Q: What does HSE06 give for orthorhombic Ba2OI2 (Ibam)?
A: The calculated least direct gap is 4.37 eV.

Q: What does PBE give for tetragonal CdB2S4 (I-4)?
A: The calculated least direct gap is 2.76 eV.

Q: What does HSE06 give for PbThF6 (P-6m2)?
A: The calculated least direct gap is 5.81 eV.

Task: estimate the HSE06 result for rhombohedral BaLiCl3 (R-3c).
Answer: calculated least direct gap 6.23 eV

Q: What does r2SCAN give for rhombohedral Cr2Li9N7 (R3)?
A: The calculated least direct gap is 2.14 eV.

Q: What does HSEsol give for monoclinic Cs2TeS3 (Cc)?
A: The calculated least direct gap is 3.36 eV and the density is 3.51 g/cm³.

As measured, WSe2 (2H, P63/mmc) has a smallest direct gap of 1.71 eV (77 K, A exciton transition energy, exciton binding not added).
Task: estimate the HSE06 result for hexagonal tungsten(IV) selenide (P6_3/mmc).
Answer: calculated least direct gap 1.96 eV

Task: estimate the HSE06 result for monoclinic Hf2Se3S3 (Pm).
Answer: calculated least direct gap 1.29 eV

Q: What does HSE06 give for monoclinic BaS2O3 (P2_1/m)?
A: The calculated least direct gap is 5.25 eV.

Task: estimate the HSE06 result for tetragonal RuPuSr2O6 (I4/m).
Answer: calculated least direct gap 1.64 eV

Q: What does HSE06 give for ZnGeF6 (P42nm)?
A: The calculated least direct gap is 7.34 eV, the density is 4.21 g/cm³ and the energy above competing phases is 24 meV/atom.

Q: What does HSE06 give for rhombohedral Li3K3P2 (R-3m)?
A: The calculated least direct gap is 2.07 eV.